Within transition-state theory on optB88-vdW//r2SCAN+rVV10, H2O adsorbed on a full inhibitor layer of pyridine (bound by pyridine → C5H4N* + H*; 3.8 per nm²) on bare C54-TiSi₂(001) slab (1.57 nm² surface unit cell, gas-phase pressure of 10 Pa) (remark: r2SCAN+rVV10 missed its lab check on layers' densities and losses; the slab has a lower form) is found to have a log10 of the equilibrium fractional coverage by the intact molecule, ignoring reactions (250 °C) of -8.7.
The reaction C4H11OSi* + H2 → SiMe3(OMe) + H* at a full inhibitor layer of methoxytrimethylsilane (bound by SiMe3(OMe) → SiC4H11O* + ½ H2; 2.5 per nm²) on clean (0001) facet of Ru (1.57 nm² surface unit cell, gas-phase pressure of 10 Pa) was studied in transition-state theory on rev-vdW-DF2//r2SCAN+rVV10 (remark: r2SCAN+rVV10 missed its lab check on layers' densities and losses; a barrierless path may exist; a higher saddle may lie on the way; some of the layer's molecules broke further as it was packed; the loss may only thin the layer), where its log10 of the net rate per site in s⁻¹, ignoring competing reactions (150 °C) equals 0.1, its log10 of the net rate per site in s⁻¹, ignoring competing reactions (250 °C) equals 1.2, its log10 of the net rate per site in s⁻¹, ignoring competing reactions (350 °C) equals 1.6 and its log10 of the net rate per site in s⁻¹, ignoring competing reactions (450 °C) equals 1.9.